DFT results

rhombohedral NbScPS2 (R3m, No. 160); r2SCAN+rVV10; calculated VBM–CBM gap 0.00 eV
Zn2SSe (R3m); HSE06@PBE; calculated VBM–CBM gap 2.52 eV
Cs6CuAgO2 (P-6m2), -1.5% biaxial strain in the (0001) plane; r²SCAN; calculated VBM–CBM gap 1.74 eV
rhombohedral Rh2O3 (R-3c, No. 167); HSE06@PBE; calculated VBM–CBM gap 1.97 eV; vs expt.: band gap 1.4 eV (I)